DFT results

* AuPt2CaO6 [C2/m, monoclinic]: r2SCAN-L density of states N(E) averaged over approximately EF ± 0.4 eV 0.272 states/eV per atom
* ZrPd2P2 [P-3m1], neutral P-on-Pd antisite, 30-atom cell: HSE06 density of states N(E) averaged over approximately EF ± 0.4 eV 0.399 states/eV per atom
* In6Pd6Sr [C2/m, monoclinic]: r²SCAN density of states N(E) averaged over approximately EF ± 0.4 eV 0.466 states/eV per atom
* Ag2Ta5Hf [P-4m2, tetragonal]: HSE06 density of states N(E) averaged over approximately EF ± 0.4 eV 0.830 states/eV per atom
* MoIrO5 [Amm2, orthorhombic], Al substitutional on Ir, 1 in every 4 substituted: PBEsol (remark: doubtful) density of states N(E) averaged over approximately EF ± 0.4 eV 0.323 states/eV per atom
* PbO2 [Pnma]: PBEsol (remark: doubtful: the average over energy may be far from the value at the Fermi level itself, and can even change the other way) density of states N(E) averaged over approximately EF ± 0.4 eV 0.573 states/eV per atom
* LaMg2 [P6_3/mmc, hexagonal]: r2SCAN+SOC density of states N(E) averaged over approximately EF ± 0.4 eV 0.964 states/eV per atom
* SnNiNb [P6_3/mmc, hexagonal], neutral Ni vacancy, 36-atom supercell: r²SCAN density of states N(E) averaged over approximately EF ± 0.4 eV 0.792 states/eV per atom
* In6Mg6Sr [C2/m, monoclinic]: r2SCAN+D3(BJ) density of states N(E) averaged over approximately EF ± 0.4 eV 0.348 states/eV per atom
* AlPd6Ba2As [R-3m, rhombohedral]: WC density of states N(E) averaged over approximately EF ± 0.4 eV 0.379 states/eV per atom
* BiAgPd3Ni3 [Amm2, orthorhombic]: r²SCAN density of states N(E) averaged over approximately EF ± 0.4 eV 0.827 states/eV per atom, spin polarization P close to the Fermi level -51.26 %, Voigt–Reuss–Hill shear modulus 43.50 GPa, Young's modulus E in the Hill approximation 119.1 GPa, largest on-site spin moment 0.526 Bohr magnetons, enthalpy of mixing ΔH_mix from the P4/mmm end members Pd6AgBi and Ni6AgBi 40.58 meV per atom
* CrNbHfN3 [C2/m, monoclinic]: HISS (remark: not the ground state) density of states N(E) averaged over approximately EF ± 0.4 eV 0.105 states/eV per atom, spin polarization P close to the Fermi level -6.14 %, largest on-site spin moment 3.191 Bohr magnetons